Computed values

r²SCAN with semicore states gives a Ga atom (bonded to 4 O at 1.79 to 1.92 Å) in amorphous InGaZnO4 of low density (5.53 g/cm³) (defect-free, quenched sample 8) (remark: such values missed their lab check; a learned potential made the glass) a ⁷¹Ga quadrupole coupling constant (C_Q) of 28.9 MHz.
DFT-r2SCAN predicts that a Ga atom (bonded to 4 O; 3.45 Å from the defect) at interstitial H (charge +1; as a hydroxyl; nearest metals In at 2.6 Å, In at 2.7 Å, Ga at 2.8 Å, In at 2.8 Å and Ga at 2.9 Å) in non-crystalline In-Ga oxide of metal composition In:Ga = 1:1 (remark: such values missed their lab check; a learned potential made the glass) has a ⁷¹Ga quadrupole coupling constant (C_Q) of -6.8 MHz and an asymmetry parameter η of the electric field gradient tensor of 0.83.
DFT-r2SCAN predicts that a Ga atom (bonded to 5 O; 3.87 Å from the defect) at an O vacancy holding one H (charge -1; as H on metal; the missing O was bonded to 3 In and 1 Ga; nearest metals In at 1.6 Å, In at 1.7 Å, In at 2.5 Å, In at 3.3 Å and In at 3.4 Å) in amorphous phase of In-Ga-Zn-O with 4:1:1 cation stoichiometry (remark: such values missed their lab check; a learned potential made the glass; it may ionize in a larger cell; metals trap two of the electrons, and in HSE06 such forms are almost never as stable as charge +1) has a ⁷¹Ga quadrupole coupling constant (C_Q) of 14.5 MHz and an asymmetry parameter η of the electric field gradient tensor of 0.51.
DFT-r2SCAN predicts that a Ga atom (bonded to 4 O; 3.56 Å from the defect) at an O vacancy (charge 0; the missing O was bonded to 3 Ga; nearest metals Ga at 1.5 Å, Ga at 1.9 Å, Ga at 2.5 Å, Ga at 3.1 Å and Ga at 3.5 Å) in non-crystalline Ga-Zn oxide of metal composition Ga:Zn = 5:1 (remark: such values missed their lab check; a learned potential made the glass) has a ⁷¹Ga quadrupole coupling constant (C_Q) of -16.8 MHz and an asymmetry parameter η of the electric field gradient tensor of 0.52.
DFT-r2SCAN gives a Ga atom (bonded to 5 O; 2.89 Å from the defect) at interstitial H (charge +1; as a hydroxyl; nearest metals Ga at 2.5 Å, Ga at 2.5 Å, In at 2.6 Å, Ga at 2.9 Å and Ga at 3.3 Å) in amorphous phase of In-Ga-Zn-O with 1:2:1 cation stoichiometry (remark: such values missed their lab check; a learned potential made the glass) a ⁷¹Ga quadrupole coupling constant (C_Q) of -32.8 MHz and an asymmetry parameter η of the electric field gradient tensor of 0.46.
LAK on r²SCAN geometries gives a Ga atom (bonded to 4 O at 1.82 to 1.86 Å) (the lower in coupling of 2 such) in amorphous phase of In-Ga-Zn-O with 1:3:2 cation stoichiometry (defect-free quenched configuration #2) (remark: such values missed their lab check; a learned potential made the glass) a ⁷¹Ga quadrupole coupling constant (C_Q) of -13.3 MHz.
HSE06 on r²SCAN geometries predicts that a Ga atom (bonded to 4 O at 1.83 to 1.90 Å) in amorphous phase of In-Ga-Zn-O with 2:3:1 cation stoichiometry (defect-free quenched configuration #1) (remark: such values missed their lab check; a learned potential made the glass) has a ⁷¹Ga quadrupole coupling constant (C_Q) of 7.8 MHz.
LAK on r²SCAN geometries gives a Ga atom (bonded to 4 O at 1.80 to 1.87 Å) (the higher in coupling of 2 such) in non-crystalline Ga-Zn oxide of metal composition Ga:Zn = 1:5 (defect-free quenched configuration #1) (remark: such values missed their lab check; a learned potential made the glass) a ⁷¹Ga quadrupole coupling constant (C_Q) of 15.9 MHz.
HSE06 on r²SCAN geometries gives a Ga atom (bonded to 5 O; 3.77 Å from the defect) at interstitial H (charge -1; as a hydroxyl; nearest metals Ga at 2.0 Å, Ga at 2.5 Å, Ga at 2.5 Å, Ga at 3.1 Å and Ga at 3.7 Å) in amorphous Ga2O3 (remark: such values missed their lab check; a learned potential made the glass; metals trap two of the electrons, and in HSE06 such forms are almost never as stable as charge +1; the sign means little, as η is near 1) a ⁷¹Ga quadrupole coupling constant (C_Q) of -18.5 MHz.
DFT-r2SCAN predicts that a Ga atom (bonded to 4 O at 1.82 to 1.85 Å) in non-crystalline In-Ga oxide of metal composition In:Ga = 1:2 (defect-free quenched configuration #1) (remark: such values missed their lab check; a learned potential made the glass) has a ⁷¹Ga quadrupole coupling constant (C_Q) of 20.0 MHz and an asymmetry parameter η of the electric field gradient tensor of 0.42.
HSE06 on r²SCAN geometries gives a Ga atom (bonded to 5 O; 3.92 Å from the defect) at interstitial H (charge -1; as H on metal; nearest metals In at 1.9 Å, In at 2.0 Å, In at 2.8 Å, In at 3.1 Å and In at 3.4 Å) in amorphous phase of In-Ga-Zn-O with 2:2:1 cation stoichiometry (remark: such values missed their lab check; a learned potential made the glass; usually not the lowest form at this charge) a ⁷¹Ga quadrupole coupling constant (C_Q) of 15.0 MHz.
HSE06 on r²SCAN geometries predicts that a Ga atom (bonded to 4 O; 3.70 Å from the defect) at an O vacancy (charge 0; the missing O was bonded to 1 In and 2 Ga; nearest metals In at 1.5 Å, Ga at 1.8 Å, Ga at 2.5 Å, Ga at 3.4 Å and Ga at 3.7 Å) in non-crystalline In-Ga oxide of metal composition In:Ga = 1:5 (remark: such values missed their lab check; a learned potential made the glass) has a ⁷¹Ga quadrupole coupling constant (C_Q) of 16.1 MHz.
DFT-r2SCAN predicts that a Ga atom (bonded to 4 O; 3.53 Å from the defect) at an O vacancy (charge 0; the missing O was bonded to 1 In, 1 Ga and 2 Zn; nearest metals Ga at 1.7 Å, Zn at 1.7 Å, Zn at 1.9 Å, In at 2.8 Å and Ga at 3.5 Å) in amorphous phase of In-Ga-Zn-O with 1:3:6 cation stoichiometry (remark: such values missed their lab check; a learned potential made the glass) has a ⁷¹Ga quadrupole coupling constant (C_Q) of 20.8 MHz and an asymmetry parameter η of the electric field gradient tensor of 0.72.
HSE06 on r²SCAN geometries predicts that a Ga atom (bonded to 4 O; 3.83 Å from the defect) at an O vacancy holding one H (charge +1; as H on metal; the missing O was bonded to 2 In and 2 Ga; nearest metals Ga at 1.8 Å, Ga at 2.1 Å, In at 2.5 Å, In at 2.5 Å and Zn at 3.2 Å) in amorphous In-Ga-Zn oxide (In:Ga:Zn = 4:2:3) (remark: such values missed their lab check; a learned potential made the glass; the sign means little, as η is near 1) has a ⁷¹Ga quadrupole coupling constant (C_Q) of -8.6 MHz.
LAK on r²SCAN geometries predicts that a Ga atom (bonded to 5 O; 3.55 Å from the defect) at interstitial H (charge -1; as H on metal; nearest metals Ga at 1.6 Å, Ga at 1.7 Å, Ga at 2.9 Å, Ga at 3.1 Å and Ga at 3.2 Å) in amorphous In-Ga-Zn oxide (In:Ga:Zn = 1:4:1) (remark: such values missed their lab check; a learned potential made the glass; usually not the lowest form at this charge; the sign means little, as η is near 1) has a ⁷¹Ga quadrupole coupling constant (C_Q) of -8.7 MHz.
LAK on r²SCAN geometries gives a Ga atom (bonded to 5 O; 3.28 Å from the defect) at an O vacancy holding two H (charge 0; as two H on metals; the missing O was bonded to 3 Ga; nearest metals Ga at 1.9 Å, Ga at 2.0 Å, Ga at 2.4 Å, Ga at 3.3 Å and Ga at 3.4 Å) in amorphous Ga-Zn oxide (Ga:Zn = 2:1) (remark: such values missed their lab check; a learned potential made the glass) a ⁷¹Ga quadrupole coupling constant (C_Q) of -17.2 MHz.
LAK on r²SCAN geometries predicts that a Ga atom (bonded to 4 O; 3.46 Å from the defect) at an O vacancy (charge +2; the missing O was bonded to 2 Ga and 1 Zn; nearest metals Ga at 2.1 Å, Zn at 2.4 Å, Zn at 3.1 Å, Ga at 3.2 Å and Zn at 3.5 Å) in amorphous phase of In-Ga-Zn-O with 1:1:2 cation stoichiometry (remark: such values missed their lab check; a learned potential made the glass) has a ⁷¹Ga quadrupole coupling constant (C_Q) of -3.9 MHz.
DFT-r2SCAN gives a Ga atom (bonded to 4 O; 2.86 Å from the defect) at an O vacancy holding one H (charge +1; as H on metal; the missing O was bonded to 3 In and 1 Ga; nearest metals In at 2.0 Å, In at 2.2 Å, In at 2.3 Å, Ga at 2.9 Å and In at 3.7 Å) in amorphous In-Ga oxide (In:Ga = 3:1) (remark: such values missed their lab check; a learned potential made the glass) a ⁷¹Ga quadrupole coupling constant (C_Q) of 13.2 MHz and an asymmetry parameter η of the electric field gradient tensor of 0.11.
HSE06 on r²SCAN geometries gives a Ga atom (bonded to 4 O; 2.33 Å from the defect) at interstitial H (charge +1; as a hydroxyl; nearest metals Ga at 2.3 Å, Ga at 2.3 Å, Zn at 2.7 Å, In at 2.8 Å and Zn at 3.0 Å) in amorphous In-Ga-Zn oxide (In:Ga:Zn = 2:1:2) (remark: such values missed their lab check; a learned potential made the glass) a ⁷¹Ga quadrupole coupling constant (C_Q) of -13.5 MHz.
HSE06 on r²SCAN geometries predicts that a Ga atom (bonded to 4 O at 1.83 to 1.88 Å) in non-crystalline Ga-Zn oxide of metal composition Ga:Zn = 1:1 (defect-free quenched configuration #1) (remark: such values missed their lab check; a learned potential made the glass) has a ⁷¹Ga quadrupole coupling constant (C_Q) of 21.1 MHz.
LAK on r²SCAN geometries predicts that a Ga atom (with a share of the trapped electrons; neighbours O at 1.85, 1.88 and 1.90 Å; nearest metal In at 2.55 Å; 1.7 Å from the defect) at an O vacancy (charge 0; the missing O was bonded to 1 In, 1 Ga and 2 Zn; nearest metals Ga at 1.7 Å, In at 1.9 Å, Zn at 2.4 Å, Zn at 2.9 Å and Zn at 2.9 Å) in amorphous phase of In-Ga-Zn-O with 3:1:2 cation stoichiometry (remark: such values missed their lab check; a learned potential made the glass; includes a lasting rearrangement of the glass) has a ⁷¹Ga quadrupole coupling constant (C_Q) of -16.6 MHz and an asymmetry parameter η of the electric field gradient tensor of 0.66.
DFT-r2SCAN gives a Ga atom (bonded to 5 O; to 4 O without the defect; 3.09 Å from the defect) at interstitial H (charge -1; as a hydroxyl; nearest metals Ga at 2.4 Å, In at 2.5 Å, In at 2.6 Å, Zn at 2.7 Å and In at 3.0 Å) in amorphous In-Ga-Zn oxide (In:Ga:Zn = 2:1:1) (remark: such values missed their lab check; a learned potential made the glass; it may ionize in a larger cell; metals trap two of the electrons, and in HSE06 such forms are almost never as stable as charge +1) a ⁷¹Ga quadrupole coupling constant (C_Q) of 17.9 MHz and an asymmetry parameter η of the electric field gradient tensor of 0.73.
HSE06 on r²SCAN geometries gives a Ga atom (bonded to 5 O at 1.85 to 1.98 Å) in amorphous phase of In-Ga-Zn-O with 3:2:1 cation stoichiometry (defect-free quenched configuration #1) (remark: such values missed their lab check; a learned potential made the glass) a ⁷¹Ga quadrupole coupling constant (C_Q) of -10.6 MHz.
HSE06 on r²SCAN geometries predicts that a Ga atom (bonded to 4 O; 3.43 Å from the defect) at an O vacancy holding two H (charge +2; as one H on metal and a hydroxyl; the missing O was bonded to 2 Ga and 1 Zn; nearest metals Ga at 1.8 Å, Zn at 1.9 Å, Ga at 2.0 Å, Ga at 3.2 Å and Ga at 3.4 Å) in amorphous phase of In-Ga-Zn-O with 1:1:4 cation stoichiometry (remark: such values missed their lab check; a learned potential made the glass) has a ⁷¹Ga quadrupole coupling constant (C_Q) of 35.1 MHz.